Relaxed structures from a DFT study of the aqueous oxidation of the Si-Si bond of SiF3-Si(SiH3)2GeH3 (a cluster model of SiGe) by H2O2; 3 further explicit waters, multistep oxidation

They can include metastable forms and fragments. Learned potentials proposed many of the starting structures.

The products' complex (3 F, 1 Ge, 17 H, 5 O and 4 Si atoms, singlet), relaxed in B3LYP-D4 in a continuum of water:
30
pbc="F F F"
F -2.457 -0.287 -1.478
Si -1.582 -1.475 -0.612
F -0.783 -2.739 0.236
F -1.991 -2.572 -1.759
Si 0.3 0.874 -1.215
Si -0.605 2.478 0.249
Si -0.373 1.341 -3.421
Ge 2.686 0.931 -1.019
O -0.155 -0.66 -0.768
O 1.739 -2.379 1.045
O 1.296 -0.433 2.562
O -2.536 -1.236 0.747
O -1.18 -0.354 2.936
H -0.302 3.839 -0.274
H -0.011 2.363 1.608
H -2.08 2.339 0.372
H -1.715 1.978 -3.475
H 0.594 2.266 -4.075
H -0.418 0.082 -4.212
H 3.34 -0.235 -1.793
H 3.25 2.255 -1.577
H 3.121 0.82 0.459
H 2.011 -3.166 1.543
H 1.513 -1.248 1.93
H 0.251 -0.388 2.703
H 1.588 0.38 2.111
H 0.844 -2.584 0.685
H -3.229 -0.571 0.618
H -1.42 -0.9 3.702
H -1.694 -0.72 2.17

An intermediate (3 F, 1 Ge, 17 H, 5 O and 4 Si atoms, singlet), relaxed in B3LYP-D4 in a continuum of water:
30
pbc="F F F"
F 0.157 1.758 -0.819
Si -0.717 1.239 0.584
F -1.724 0.731 1.854
F -0.887 2.805 1.036
Si 1.073 -0.082 1.307
Si 0.774 -0.694 3.547
Si 3.121 1.016 1.022
Ge 1.072 -2.088 -0.007
O 0.776 -0.202 -3.447
O 1.646 0.772 -2.85
O -1.812 0.604 -3.004
O -1.936 0.68 -0.509
O -4.038 -0.588 0.212
H 0.552 0.503 4.402
H -0.399 -1.596 3.695
H 1.971 -1.411 4.066
H 3.127 2.312 1.755
H 3.385 1.294 -0.414
H 4.24 0.188 1.549
H -0.369 -2.58 -0.253
H 1.853 -3.214 0.704
H 1.742 -1.863 -1.381
H 0.968 -1.015 -2.938
H 1.105 1.126 -2.104
H -0.896 0.314 -3.237
H -3.852 -1.235 0.913
H -2.768 0.171 -0.193
H -1.919 1.48 -3.407
H -1.86 0.688 -1.558
H -4.387 -1.114 -0.526

The reactants' complex (3 F, 1 Ge, 17 H, 5 O and 4 Si atoms, singlet), relaxed in B3LYP-D4 in a continuum of water:
30
pbc="F F F"
F -0.094 0.458 1.854
Si -0.398 -0.974 1.192
F -0.233 -1.947 2.481
F -1.984 -1.05 0.945
Si 1.017 -1.753 -0.472
Si -0.264 -2.125 -2.404
Si 1.949 -3.738 0.361
Ge 2.731 -0.109 -0.826
O -2.052 1.152 -1.233
O -0.738 0.687 -0.881
O -3.049 1.912 1.202
O 0.549 2.961 -0.448
O -1.019 3.773 1.63
H 0.117 -3.431 -3.005
H -0.017 -1.058 -3.404
H -1.71 -2.169 -2.071
H 2.86 -4.321 -0.659
H 0.885 -4.729 0.67
H 2.726 -3.47 1.598
H 2.377 0.766 -2.041
H 2.881 0.791 0.416
H 4.07 -0.826 -1.091
H -2.453 1.384 -0.355
H 1.439 2.75 -0.127
H -3.123 1.172 1.826
H -3.936 2.305 1.171
H 0.057 3.297 0.345
H -0.216 1.538 -0.756
H -0.623 3.641 2.505
H -1.749 3.114 1.576

The products' complex (3 F, 1 Ge, 17 H, 5 O and 4 Si atoms, singlet), relaxed in B3LYP-D4 in a continuum of water:
30
pbc="F F F"
F 0.366 -1.423 2.405
Si -0.428 -1.871 0.988
F 0.101 -3.409 1.19
F -1.271 -2.392 -0.414
Si 0.422 -0.309 -1.503
Si 2.426 0.789 -2.057
Si 0.155 -2.092 -3.013
Ge -1.416 1.221 -1.657
O 0.527 -0.832 0.09
O 0.181 1.947 3.265
O -1.873 -1.334 1.659
O 1.934 0.911 1.794
O -2.011 1.288 2.294
H 2.275 1.373 -3.417
H 2.742 1.889 -1.103
H 3.577 -0.153 -2.073
H -1.267 -2.391 -3.317
H 0.823 -1.74 -4.299
H 0.812 -3.317 -2.485
H -2.745 0.504 -1.336
H -1.252 2.379 -0.647
H -1.524 1.828 -3.072
H -2.117 1.74 1.439
H 0.255 1.563 4.157
H -1.982 0.318 2.077
H -2.644 -1.495 1.095
H 2.295 1.578 1.188
H 0.931 1.52 2.666
H -0.764 1.664 2.859
H 1.471 0.248 1.228

An intermediate (3 F, 1 Ge, 17 H, 5 O and 4 Si atoms, singlet), relaxed in B3LYP-D4 in a continuum of water:
30
pbc="F F F"
F 0.559 2.26 2.688
Si -0.283 1.395 1.58
F -1.531 0.603 2.327
F -1.306 2.713 1.264
Si 0.28 1.266 -0.709
Si 2.338 0.234 -1.133
Si 0.409 3.462 -1.522
Ge -1.499 0.2 -1.907
O 0.796 -0.032 1.799
O 0.955 -0.467 3.189
O 0.357 -3.231 -1.356
O -2.462 -1.947 1.585
O 0.004 -2.378 1.048
H 2.355 -1.2 -0.749
H 2.674 0.325 -2.58
H 3.415 0.928 -0.375
H -0.939 4.082 -1.616
H 1.251 4.312 -0.637
H 1.018 3.482 -2.881
H -1.146 0.08 -3.406
H -1.792 -1.214 -1.371
H -2.791 1.036 -1.784
H 0.38 -1.449 1.226
H -2.356 -1.039 1.929
H 1.276 -3.105 -1.644
H -0.175 -2.721 -1.989
H -2.799 -2.467 2.332
H 1.861 -0.168 3.38
H 0.154 -2.657 0.075
H -1.003 -2.3 1.233
